Computed values

Q: What does DFT (PBEsol) give for AgGaGeSe4 (I-4) (+1.2% uniaxial strain along [100])?
A: The strain energy is 0.361 meV atom⁻¹ and the uniaxial stress (+ tensile, − compressive) is 0.397 GPa.

Task: estimate the PET-OMAD-S+D3(BJ) (machine-learned potential) result for HgTe (F-43m) (+2% uniaxial strain along [111], other dimensions held).
Answer: strain energy 2.979 meV atom⁻¹ and uniaxial stress (+ tensile, − compressive) 1.363 GPa

Q: What does DFT (r2SCAN) give for rock-salt CaO (Fm-3m) (-2% biaxial strain in the (110) plane)?
A: The strain energy is 9.516 meV atom⁻¹ and the average in-plane stress (σxx + σyy)/2 (tensile > 0) is -5.364 GPa.

Q: What does BEEF-vdW give for Tl2Ga2Se3Te (R3m) (+2.4% biaxial strain in the (0001) plane)?
A: The strain energy is 6.390 meV atom⁻¹ and the average in-plane stress (σxx + σyy)/2 (tensile > 0) is 1.278 GPa.

Task: estimate the DFT (r2SCAN) result for orthorhombic-II HfO2 (-1.2% biaxial strain in the (001) plane).
Answer: strain energy 4.187 meV atom⁻¹ and average in-plane stress (σxx + σyy)/2 (tensile > 0) -5.760 GPa

Task: estimate the DFT (PBEsol) result for ScAlN2 (P4/mmm) (+3.6% biaxial strain in the (001) plane).
Answer: strain energy 31.84 meV atom⁻¹ and average in-plane stress (σxx + σyy)/2 (tensile > 0) 13.24 GPa

Q: What does r2SCAN+rVV10 give for LuInSe2 (R3m) (+1% biaxial strain in the (0001) plane)?
A: The strain energy is 1.439 meV atom⁻¹ and the average in-plane stress (σxx + σyy)/2 (tensile > 0) is 0.836 GPa.

Q: What does EAM (force field) give for Mg3Pd6Ag2Au (C2/m) (-0.8% biaxial strain in the (001) plane) (remark: doubtful: it relaxed to a cell whose proportions differ from the given one's by over 8%)?
A: The strain energy is 1.301 meV atom⁻¹ and the average in-plane stress (σxx + σyy)/2 (tensile > 0) is -1.595 GPa.

Q: What does GAM give for Al4PAs2Sb (P-42m) (+2.4% uniaxial strain along [110])?
A: The strain energy is 4.275 meV atom⁻¹ and the uniaxial stress (+ tensile, − compressive) is 2.347 GPa.

Q: What does DFT (LDA) give for KAsF6 (R-3) (-3% uniaxial strain along [0001])?
A: The strain energy is 2.993 meV atom⁻¹ and the uniaxial stress (+ tensile, − compressive) is -2.797 GPa.

Q: What does rMS-RPBEl give for Cs2La2SSe3 (P3m1) (-0.75% biaxial strain in the (0001) plane)?
A: The strain energy is 0.992 meV atom⁻¹ and the average in-plane stress (σxx + σyy)/2 (tensile > 0) is -0.515 GPa.

Q: What does MACE-MPA-0 (machine-learned potential) give for LaCuAl2Ga (I4mm) (+3% biaxial strain in the (001) plane, other dimensions held)?
A: The strain energy is 17.11 meV atom⁻¹ and the average in-plane stress (σxx + σyy)/2 (tensile > 0) is 4.349 GPa.

Task: estimate the PET-OMat-S (machine-learned potential) result for HfZr2Cu (P4/mmm) (+1.6% biaxial strain in the (001) plane).
Answer: strain energy 4.541 meV atom⁻¹ and average in-plane stress (σxx + σyy)/2 (tensile > 0) 2.247 GPa

Task: estimate the DFT (r2SCAN) result for Mg2Si2PSbAs2 (C2) (+3% biaxial strain in the (001) plane).
Answer: strain energy 14.79 meV atom⁻¹ and average in-plane stress (σxx + σyy)/2 (tensile > 0) 3.187 GPa

Q: What does PET-OMAD-S (machine-learned potential) give for Al4NAs3 (Amm2) (+2% biaxial strain in the (010) plane)?
A: The strain energy is 7.119 meV atom⁻¹ and the average in-plane stress (σxx + σyy)/2 (tensile > 0) is 2.927 GPa.

Q: What does DFT (PBEsol) give for InAlSb2 (P-4m2) (-0.8% biaxial strain in the (001) plane)?
A: The strain energy is 0.896 meV atom⁻¹ and the average in-plane stress (σxx + σyy)/2 (tensile > 0) is -0.565 GPa.

Q: What does SevenNet-l3i5 (machine-learned potential) give for Y2ScInN4 (Cmmm) (-2% uniaxial strain along [010])?
A: The strain energy is 3.353 meV atom⁻¹ and the uniaxial stress (+ tensile, − compressive) is -4.048 GPa.

Task: estimate the optPBE-vdW result for Mg3ZnSe4 (Amm2) (+2% biaxial strain in the (010) plane, other dimensions held).
Answer: strain energy 6.723 meV atom⁻¹ and average in-plane stress (σxx + σyy)/2 (tensile > 0) 1.938 GPa

Q: What does DFT (PBEsol) give for InGa5Bi6 (P3m1) (-1% biaxial strain in the (0001) plane)?
A: The strain energy is 1.520 meV atom⁻¹ and the average in-plane stress (σxx + σyy)/2 (tensile > 0) is -0.792 GPa.

Q: What does r2SCAN+rVV10 give for PtSBr2 (P2_1/m) (-1% biaxial strain in the (100) plane)?
A: The strain energy is 1.047 meV atom⁻¹ and the average in-plane stress (σxx + σyy)/2 (tensile > 0) is -0.686 GPa.

Task: estimate the DFT (r2SCAN) result for hexagonal WSi2 (P6_222) (+1% uniaxial strain along [1-100]).
Answer: strain energy 1.650 meV atom⁻¹ and uniaxial stress (+ tensile, − compressive) 3.907 GPa

Q: What does PET-MAD-S 1.6+D3(BJ) (machine-learned potential) give for CdSnSb2 (I-42d) (+2.4% biaxial strain in the (100) plane, other dimensions held)?
A: The strain energy is 11.10 meV atom⁻¹ and the average in-plane stress (σxx + σyy)/2 (tensile > 0) is 2.097 GPa.

Q: What does PET-OMat-S+D3(BJ) (machine-learned potential) give for LiCuGa2Se2S2 (C2) (+2.4% biaxial strain in the (010) plane)?
A: The strain energy is 4.522 meV atom⁻¹ and the average in-plane stress (σxx + σyy)/2 (tensile > 0) is 1.456 GPa.

Q: What does rVV10+SOC give for SrAsH (P21/m) (+1.6% biaxial strain in the (010) plane, other dimensions held)?
A: The strain energy is 2.838 meV atom⁻¹ and the average in-plane stress (σxx + σyy)/2 (tensile > 0) is 1.211 GPa.